Zn$_2$HfGeO$_6$ (R3); MACE-MPA-0 (machine-learned potential) (remark: doubtful); excess enthalpy over a mechanical mixture of R3c ZnHfO$_3$ and R3c ZnGeO$_3$: -3.224 meV atom⁻¹
SnGeTiSiO$_8$ (Imm2), nitrogen-on-oxygen substitution (next to 1 Ge, 1 Si and 1 Ti), 1 in 24; PBEsol; substitution energy: 4.53 eV
WMoSTe$_3$ (P3m1), neutral molybdenum on the tungsten site, 24-atom cell; rev-vdW-DF2; mean radial shift ⟨Δr⟩ of the defect's first neighbours (negative if inward): 0.002 Å; max. displacement of host atoms: 0.012 Å
ordered Al0.5In0.5GaO3 (R3); LDA; Hill shear modulus: 99.23 GPa; isotropic Young's modulus in the Voigt–Reuss–Hill (VRH) scheme: 257.1 GPa; highest Γ-point phonon frequency of the simulation cell: 686.1 cm^-1; excess enthalpy over a mechanical mixture of R-3 InGaO$_3$ and R-3 AlGaO$_3$: 23.32 meV atom⁻¹; Poisson's ratio ν$_H$ in the Hill approximation: 0.296; v$_L$ (polycrystal): 7.345 km s⁻¹